First-principles data

Calculations on SnHgCu2S4 (space group Pmn21, orthorhombic) with DFT-HSE06 (remark: doubtful: it includes the strain energy of another functional's geometry) yield a ΔH_f of -0.40 eV atom⁻¹.